DFT results

LDA gives monoclinic InGaAlAs3 (Cc, No. 9) a conduction-band effective mass of 0.04 mₑ. r²SCAN predicts that trigonal NaCu3SSe (P3m1, No. 156) has a conduction-band effective mass of 0.28 mₑ. GGA-PBEsol gives triclinic Ga4AlAs4N (P1, No. 1) a conduction-band effective mass of 0.05 mₑ. MGGAC predicts that rhombohedral TlGaSSe (R3m, No. 160) has a conduction-band effective mass of 0.19 mₑ. r2SCAN+rVV10 predicts that tetragonal Zn4S2SeTe (I-42m, No. 121) has a conduction-band effective mass of 0.17 mₑ. HSEsol predicts that Rb4CdP2 (R-3m) has a conduction-band effective mass of 0.27 mₑ. vdW-DF-C09 predicts that orthorhombic Na2SiP2 (Ibam, No. 72) has a conduction-band effective mass of 0.61 mₑ. LDA predicts that ZnHfN2 (I41/amd) has a conduction-band effective mass of 0.36 mₑ. HSE gives orthorhombic Cd3Hg2STe4 (Imm2, No. 44) a conduction-band effective mass of 0.06 mₑ. HSE06+D3(BJ) predicts that trigonal GeGaSbSe (P3m1, No. 156) has a conduction-band effective mass of 0.10 mₑ. PBEsol+D3(BJ) predicts that orthorhombic AlGaPSb (Pmc21, No. 26) has a conduction-band effective mass of 0.16 mₑ. GGA-PBEsol gives CdZn3Se3Te (Cm) a conduction-band effective mass of 0.07 mₑ. LDA gives tetragonal ordered Sn0.2Si0.8C (I-4, No. 82) (remark: doubtful) a conduction-band effective mass of 0.31 mₑ. HSE predicts that rhombohedral Mg2Zn3S2Se3 (R3m, No. 160) has a conduction-band effective mass of 0.18 mₑ. WC predicts that tetragonal NaZn2GaO4 (I-42m, No. 121) has a conduction-band effective mass of 0.23 mₑ. r²SCAN predicts that rhombohedral SrMgCdAs2O8 (R3, No. 146) has a conduction-band effective mass of 0.37 mₑ. GGA-PBEsol gives triclinic In3GaS4Te2 (P1, No. 1) a conduction-band effective mass of 0.18 mₑ. TASK gives trigonal SrV2PdO8 (P-3, No. 147) (remark: doubtful) a conduction-band effective mass of 3.16 mₑ. rev-vdW-DF2 predicts that LaRhF6 (R-3) (remark: doubtful: it relaxed to a cell whose proportions differ from the given one's by over 8%) has a conduction-band effective mass of 2.02 mₑ. LDA (VWN) gives tetragonal Li2CaOSe (P4/mmm, No. 123) a conduction-band effective mass of 0.39 mₑ. optB88-vdW gives VCdI4 (C2/m) a conduction-band effective mass of 0.45 mₑ. r²SCAN gives rhombohedral PbCd5Te5S (R3, No. 146) a conduction-band effective mass of 0.18 mₑ. LDA gives orthorhombic Al5P2As2Sb (Imm2, No. 44) a conduction-band effective mass of 0.35 mₑ. PBEsol+D3(BJ) predicts that CaTlO6Br (P312) has a conduction-band effective mass of 0.43 mₑ.